Calculated properties

| formula | theory | remark | activation barrier from the adsorbed reactant [eV] |
|---|---|---|---|
| CHCO* → CH* + CO* on Mo(110) | optB88-vdW//rev-vdW-DF2 | the same calculation in rev-vdW-DF2 missed its lab check | 0.75 |
| dissociation of adsorbed CH2C into adsorbed CHC and H on Rh(111) | rev-vdW-DF2 | this method missed its lab check | 1.20 |
| Cl elimination from adsorbed cyclo[CH(SiCl2)CHCHCHCH] to adsorbed cyclo[CH(SiCl)CHCHCHCH] plus adsorbed Cl on the Si-terminated Mo3Si(110) surface | r2SCAN+rVV10//rev-vdW-DF2 | the same calculation in rev-vdW-DF2 missed its lab check | 0.59 |
| decomposition of the BN adsorbate to B and N adatoms on mixed Al/Rh-terminated RhAl(110) | r2SCAN+rVV10//rev-vdW-DF2 | the same calculation in rev-vdW-DF2 missed its lab check | 1.90 |